Calculated properties

HgGaSbTe (space group R3m, No. 160), (11-20) slab, film thickness 11.1 Å by r²SCAN+D3(BJ) -> calculated bandgap 0.9 eV
L-Mg2NF, (110) slab, film thickness 8.9 Å by HSE06 -> calculated bandgap 1.9 eV